Relaxed structures from a DFT study of Cu(CH3CH(CH3)NC(CH3)NC(CH3)CH3) adsorbed on Al/Cu-terminated θ-CuAl2(101)

They can include metastable forms and reference structures, such as a clean host or a free molecule. Learned potentials proposed many of the starting structures, and made any amorphous part.

A slab (Al64C8Cu33H16N2), relaxed in rev-vdW-DF2 with the first 40 atoms held:
123
Lattice="14.366 0 0 -5.9777 13.0633 0 0 0 25" pbc="T T F"
Al 4.841 0.175 6
Al 9.481 1.808 6
Al -0.245 3.441 6
Al 4.395 5.074 6
Al 9.035 6.707 6
Al -0.691 8.339 6
Al 3.949 9.972 6
Al 8.589 11.605 6
Cu 0.677 1.055 6.348
Cu 5.317 2.688 6.348
Cu 9.958 4.321 6.348
Cu 0.232 5.954 6.348
Cu 4.872 7.587 6.348
Cu 9.512 9.22 6.348
Cu -0.214 10.852 6.348
Cu 4.426 12.485 6.348
Al 12.49 0.901 6.696
Al 2.764 2.534 6.696
Al 7.404 4.167 6.696
Al -2.322 5.8 6.696
Al 2.318 7.433 6.696
Al 6.958 9.066 6.696
Al -2.768 10.699 6.696
Al 1.872 12.332 6.696
Al 7.045 1.556 7.896
Al 11.685 3.189 7.896
Al 1.959 4.822 7.896
Al 6.599 6.455 7.896
Al -3.127 8.088 7.896
Al 1.513 9.721 7.896
Al 6.153 11.353 7.896
Al -3.573 12.986 7.896
Cu 4.492 1.402 8.244
Cu 9.132 3.035 8.244
Cu -0.594 4.668 8.244
Cu 4.046 6.301 8.244
Cu 8.686 7.934 8.244
Cu -1.04 9.567 8.244
Cu 3.6 11.2 8.244
Cu 8.24 12.833 8.244
Al 10.041 0.638 8.612
Al 0.312 2.283 8.587
Al 4.928 3.905 8.579
Al 9.582 5.539 8.605
Al -0.14 7.178 8.585
Al 4.507 8.796 8.606
Al 9.137 10.457 8.581
Al -0.582 12.069 8.59
Al 12.486 0.892 9.738
Al 7.38 4.093 9.733
Al 6.938 9.037 9.748
Al 2.74 2.479 9.773
Al -2.335 5.765 9.79
Al 2.29 7.371 9.77
Al -2.787 10.643 9.779
Al 1.851 12.275 9.767
Cu 3.632 0.093 10.138
Cu 8.282 1.722 10.149
Cu -1.452 3.38 10.134
Cu 2.733 9.892 10.144
Cu 3.167 4.98 10.15
Cu 7.828 6.638 10.179
Cu -1.876 8.265 10.165
Cu 7.382 11.562 10.189
Al 10.002 8.039 10.342
Al 5.727 1.5 10.505
Al 10.357 3.197 10.504
Al 0.624 4.795 10.515
Al 5.255 6.353 10.487
Al 0.194 9.691 10.506
Al 4.823 11.347 10.516
Al -4.905 12.999 10.528
Al 9.149 10.404 11.518
Al 4.406 8.704 11.57
Al 9.984 0.62 11.672
Al 0.205 2.231 11.688
Al 4.845 3.799 11.652
Al 9.519 5.507 11.692
Al -0.222 7.111 11.672
Al -0.649 12.01 11.655
Cu 7.444 0.332 12.037
Cu 12.049 2.03 12.011
Cu 2.323 3.614 12.049
Cu 6.958 5.177 11.963
Cu 1.891 8.502 12.038
Cu 6.496 10.096 11.963
Cu -3.162 11.802 12.037
Cu -2.746 6.894 12.104
Al 7.393 2.82 12.344
Al 6.878 7.714 12.291
Al 6.615 12.752 12.336
Al 2.773 1.235 12.352
Al 12.071 4.495 12.359
Al 2.287 6.109 12.367
Al -2.742 9.404 12.385
Al 1.863 11.002 12.355
Cu 9.47 8.115 12.693
N 7.105 10.356 13.813
N 7.718 8.119 14.025
H 7.73 6.076 14.152
C 6.931 11.798 14.163
H -5.282 12.195 14.3
H 4.789 11.505 14.509
C 7.571 9.399 14.577
H 14.022 0.515 14.69
C 8.146 12.485 14.801
C 7.742 6.897 14.903
H 5.574 6.794 15.031
C 5.655 11.986 14.991
H 9.91 6.876 15.091
H 5.428 13.059 15.1
C 6.447 6.724 15.7
C 9.022 6.664 15.708
H 8.258 12.293 15.882
H 9.066 5.603 15.998
C 8.016 9.648 15.992
H 9.104 9.826 16.009
H 5.75 11.563 16.009
H 6.434 5.726 16.163
H 7.517 10.523 16.41
H 6.321 7.467 16.5
H 9.089 7.261 16.627
H 7.81 8.794 16.64

A slab (Al64C8Cu33H16N2), relaxed in rev-vdW-DF2 with the first 40 atoms held:
123
Lattice="14.366 0 0 -5.9777 13.0633 0 0 0 25" pbc="T T F"
Al 4.841 0.175 6
Al 9.481 1.808 6
Al -0.245 3.441 6
Al 4.395 5.074 6
Al 9.035 6.707 6
Al -0.691 8.339 6
Al 3.949 9.972 6
Al 8.589 11.605 6
Cu 0.677 1.055 6.348
Cu 5.317 2.688 6.348
Cu 9.958 4.321 6.348
Cu 0.232 5.954 6.348
Cu 4.872 7.587 6.348
Cu 9.512 9.22 6.348
Cu -0.214 10.852 6.348
Cu 4.426 12.485 6.348
Al 12.49 0.901 6.696
Al 2.764 2.534 6.696
Al 7.404 4.167 6.696
Al -2.322 5.8 6.696
Al 2.318 7.433 6.696
Al 6.958 9.066 6.696
Al -2.768 10.699 6.696
Al 1.872 12.332 6.696
Al 7.045 1.556 7.896
Al 11.685 3.189 7.896
Al 1.959 4.822 7.896
Al 6.599 6.455 7.896
Al -3.127 8.088 7.896
Al 1.513 9.721 7.896
Al 6.153 11.353 7.896
Al -3.573 12.986 7.896
Cu 4.492 1.402 8.244
Cu 9.132 3.035 8.244
Cu -0.594 4.668 8.244
Cu 4.046 6.301 8.244
Cu 8.686 7.934 8.244
Cu -1.04 9.567 8.244
Cu 3.6 11.2 8.244
Cu 8.24 12.833 8.244
Al 10.033 0.637 8.611
Al 0.318 2.281 8.583
Al 4.937 3.913 8.58
Al 9.581 5.55 8.609
Al -0.15 7.181 8.582
Al 4.514 8.793 8.63
Al 9.147 10.47 8.58
Al -0.589 12.068 8.591
Al 12.48 0.885 9.713
Al 7.388 4.117 9.744
Al 2.742 2.482 9.767
Al -2.339 5.766 9.785
Al 2.283 7.375 9.758
Al 6.964 9.035 9.759
Al -2.787 10.652 9.789
Al 1.845 12.274 9.768
Cu -1.446 3.374 10.123
Cu 3.17 4.985 10.148
Cu 2.736 9.889 10.149
Cu 3.62 0.09 10.152
Cu 8.283 1.728 10.15
Cu 7.846 6.665 10.203
Cu -1.898 8.275 10.171
Cu 7.405 11.521 10.194
Al 9.952 8.237 10.322
Al 5.727 1.506 10.508
Al 10.364 3.195 10.501
Al 0.628 4.797 10.511
Al 5.253 6.384 10.484
Al 0.187 9.698 10.508
Al 4.81 11.379 10.512
Al -4.917 12.931 10.567
Al 4.374 8.686 11.642
Al 10.008 0.626 11.685
Al 0.218 2.226 11.665
Al 4.85 3.814 11.655
Al 9.537 5.499 11.677
Al -0.215 7.112 11.656
Al -0.647 12.018 11.657
Cu 7.456 0.343 12.039
Cu 12.058 2.037 12.001
Cu 2.326 3.619 12.046
Cu 6.951 5.205 11.982
Cu 1.873 8.508 12.04
Cu 6.389 10.098 11.95
Al 8.982 10.466 11.959
Cu -2.717 6.88 12.088
Cu -3.18 11.792 12.062
Al 2.797 1.244 12.34
Al 7.409 2.842 12.339
Al 6.857 7.718 12.332
Al 6.792 12.814 12.276
Al 12.096 4.491 12.354
Al 2.323 6.123 12.351
Al -2.808 9.395 12.389
Al 1.87 11.011 12.352
Cu 9.484 7.972 12.62
N 7.706 10.458 13.631
N 7.846 8.158 14.047
C 7.247 11.842 14.055
H 7.902 6.124 14.221
H 5.189 11.142 14.343
H -5.073 12.587 14.294
C 7.85 9.438 14.517
H 14.003 0.687 14.73
C 5.926 11.797 14.837
C 8.307 12.684 14.774
H 5.489 12.808 14.882
H 5.714 6.813 15.039
C 7.882 6.956 14.955
H 10.045 7.033 15.207
C 6.574 6.77 15.726
C 9.148 6.784 15.796
H 8.423 12.436 15.844
H 6.035 11.458 15.883
C 8.131 9.712 15.963
H 9.229 5.726 16.085
H 9.227 9.717 16.093
H 6.575 5.774 16.195
H 7.761 10.687 16.273
H 6.414 7.514 16.519
H 7.72 8.947 16.625
H 9.153 7.38 16.718

A slab (Al64C8Cu33H16N2), relaxed in rev-vdW-DF2 with the first 40 atoms held:
123
Lattice="14.366 0 0 -5.9777 13.0633 0 0 0 25" pbc="T T F"
Al 4.841 0.175 6
Al 9.481 1.808 6
Al -0.245 3.441 6
Al 4.395 5.074 6
Al 9.035 6.707 6
Al -0.691 8.339 6
Al 3.949 9.972 6
Al 8.589 11.605 6
Cu 0.677 1.055 6.348
Cu 5.317 2.688 6.348
Cu 9.958 4.321 6.348
Cu 0.232 5.954 6.348
Cu 4.872 7.587 6.348
Cu 9.512 9.22 6.348
Cu -0.214 10.852 6.348
Cu 4.426 12.485 6.348
Al 12.49 0.901 6.696
Al 2.764 2.534 6.696
Al 7.404 4.167 6.696
Al -2.322 5.8 6.696
Al 2.318 7.433 6.696
Al 6.958 9.066 6.696
Al -2.768 10.699 6.696
Al 1.872 12.332 6.696
Al 7.045 1.556 7.896
Al 11.685 3.189 7.896
Al 1.959 4.822 7.896
Al 6.599 6.455 7.896
Al -3.127 8.088 7.896
Al 1.513 9.721 7.896
Al 6.153 11.353 7.896
Al -3.573 12.986 7.896
Cu 4.492 1.402 8.244
Cu 9.132 3.035 8.244
Cu -0.594 4.668 8.244
Cu 4.046 6.301 8.244
Cu 8.686 7.934 8.244
Cu -1.04 9.567 8.244
Cu 3.6 11.2 8.244
Cu 8.24 12.833 8.244
Al 10.032 0.636 8.614
Al 0.314 2.28 8.584
Al 4.945 3.918 8.581
Al 9.584 5.552 8.61
Al -0.145 7.182 8.581
Al 4.507 8.799 8.627
Al 9.145 10.47 8.576
Al -0.585 12.069 8.591
Al 12.472 0.875 9.722
Al 6.967 9.023 9.75
Al 2.741 2.485 9.762
Al 7.388 4.125 9.753
Al -2.336 5.764 9.786
Al 2.289 7.38 9.756
Al -2.785 10.656 9.78
Al 1.847 12.276 9.769
Cu -1.445 3.37 10.125
Cu 3.176 4.987 10.148
Cu 3.627 0.093 10.152
Cu 8.283 1.733 10.15
Cu 7.844 6.664 10.2
Cu -1.898 8.275 10.162
Cu 2.736 9.888 10.151
Cu 7.417 11.513 10.212
Al 9.943 8.249 10.339
Al 5.731 1.513 10.511
Al 10.366 3.195 10.51
Al 0.628 4.803 10.513
Al 5.263 6.403 10.492
Al 0.186 9.701 10.509
Al 4.801 11.402 10.506
Al -4.899 12.92 10.56
Al 10.023 0.63 11.691
Al 0.231 2.233 11.667
Al 4.858 3.826 11.659
Al 9.538 5.513 11.678
Al -0.216 7.116 11.657
Al 4.365 8.67 11.678
Al -0.638 12.021 11.662
Cu 6.359 10.089 11.906
Cu 7.463 0.35 12.042
Cu 12.071 2.026 12.008
Cu 2.331 3.623 12.043
Cu 6.957 5.224 12.003
Cu 1.866 8.513 12.042
Al 8.981 10.472 12.043
Cu -2.719 6.886 12.083
Cu -3.172 11.797 12.061
Al 2.832 1.253 12.339
Al 7.421 2.854 12.339
Al 2.341 6.132 12.349
Al 6.994 12.857 12.292
Al 12.097 4.492 12.356
Al 6.9 7.727 12.394
Al -2.773 9.407 12.366
Al 1.889 11.019 12.351
Cu 9.512 8.025 12.654
N 7.873 10.499 13.74
N 8.021 8.188 14.102
C 7.365 11.879 14.092
H 8.178 6.16 14.263
H 5.305 11.159 14.353
H -4.973 12.651 14.384
C 7.827 9.457 14.592
H 5.524 12.894 14.638
C 5.992 11.905 14.787
H -0.29 0.697 14.892
C 8.403 12.7 14.864
C 8.113 6.982 15.003
H 5.944 6.836 15.218
H 10.279 7.08 15.157
C 6.852 6.665 15.817
C 9.409 6.915 15.81
H 6.034 11.75 15.877
H 8.521 12.375 15.914
C 7.496 9.656 16.042
H 6.872 5.596 16.078
H 9.503 5.909 16.248
H 6.421 9.495 16.218
H 7.751 10.666 16.366
H 9.455 7.64 16.635
H 8.044 8.947 16.665
H 6.769 7.233 16.751

A slab (Al64C8Cu33H16N2), relaxed in rev-vdW-DF2 with the first 40 atoms held:
123
Lattice="14.366 0 0 -5.9777 13.0633 0 0 0 25" pbc="T T F"
Al 4.841 0.175 6
Al 9.481 1.808 6
Al -0.245 3.441 6
Al 4.395 5.074 6
Al 9.035 6.707 6
Al -0.691 8.339 6
Al 3.949 9.972 6
Al 8.589 11.605 6
Cu 0.677 1.055 6.348
Cu 5.317 2.688 6.348
Cu 9.958 4.321 6.348
Cu 0.232 5.954 6.348
Cu 4.872 7.587 6.348
Cu 9.512 9.22 6.348
Cu -0.214 10.852 6.348
Cu 4.426 12.485 6.348
Al 12.49 0.901 6.696
Al 2.764 2.534 6.696
Al 7.404 4.167 6.696
Al -2.322 5.8 6.696
Al 2.318 7.433 6.696
Al 6.958 9.066 6.696
Al -2.768 10.699 6.696
Al 1.872 12.332 6.696
Al 7.045 1.556 7.896
Al 11.685 3.189 7.896
Al 1.959 4.822 7.896
Al 6.599 6.455 7.896
Al -3.127 8.088 7.896
Al 1.513 9.721 7.896
Al 6.153 11.353 7.896
Al -3.573 12.986 7.896
Cu 4.492 1.402 8.244
Cu 9.132 3.035 8.244
Cu -0.594 4.668 8.244
Cu 4.046 6.301 8.244
Cu 8.686 7.934 8.244
Cu -1.04 9.567 8.244
Cu 3.6 11.2 8.244
Cu 8.24 12.833 8.244
Al 10.031 0.651 8.578
Al 0.314 2.277 8.601
Al 4.938 3.917 8.584
Al 9.572 5.543 8.591
Al -0.147 7.199 8.586
Al 4.51 8.806 8.586
Al 9.146 10.429 8.619
Al -0.586 12.077 8.586
Al -2.348 5.748 9.706
Al 2.291 7.4 9.749
Al -2.786 10.665 9.736
Al 12.472 0.832 9.752
Al 2.743 2.511 9.778
Al 7.377 4.114 9.761
Al 6.935 9.007 9.768
Al 1.846 12.284 9.754
Cu 3.632 0.121 10.123
Cu -1.462 3.351 10.121
Cu 3.166 5.015 10.149
Cu 7.824 6.621 10.147
Cu 2.747 9.893 10.146
Cu 8.262 1.722 10.15
Cu 7.399 11.52 10.152
Cu -1.851 8.239 10.256
Al 0.595 4.979 10.439
Al 5.706 1.553 10.513
Al 10.356 3.123 10.491
Al 5.273 6.431 10.504
Al 9.913 8.097 10.529
Al 0.205 9.652 10.549
Al 4.848 11.303 10.51
Al -4.903 13.004 10.514
Al -0.655 12.046 11.643
Al 9.942 0.547 11.668
Al 0.23 2.289 11.679
Al 4.844 3.858 11.665
Al 9.453 5.408 11.663
Al 4.461 8.747 11.664
Al 9.151 10.407 11.68
Cu -2.86 6.764 11.928
Cu 7.412 0.361 12.039
Cu 12.055 1.929 12.002
Cu 6.95 5.243 12.038
Cu 6.582 10.135 12.042
Cu -3.191 11.845 11.999
Cu 2.32 3.658 12.065
Cu 1.948 8.553 12.053
Al -0.282 7.302 12.202
Al 2.801 1.261 12.35
Al 12.018 4.417 12.313
Al 2.382 6.183 12.323
Al -2.212 9.641 12.319
Al 1.967 11.063 12.336
Al 7.399 2.862 12.359
Al 6.992 7.747 12.351
Al 6.53 12.628 12.351
Cu 0.202 4.908 12.828
N -1.051 7.536 13.965
C -1.789 8.823 14.172
H 10.616 7.839 14.253
H 0.052 9.943 14.52
H 0.328 2.705 14.564
N -0.301 5.437 14.658
H -3.78 9.569 14.664
C -3.195 8.639 14.775
H -1.434 10.883 14.793
C -0.973 9.888 14.919
C -0.81 6.633 14.954
H -1.33 2.959 15.169
H 2.178 4.361 15.188
C -0.265 3.07 15.418
C 0.086 4.517 15.752
H -3.198 8.396 15.851
H -0.897 9.716 16.008
C 1.579 4.666 16.061
H -0.039 2.425 16.281
H 1.839 5.708 16.3
C -1.097 6.973 16.399
H -1.4 8.009 16.522
H -0.484 4.771 16.657
H -1.897 6.331 16.801
H 1.862 4.03 16.913
H -0.199 6.814 17.012
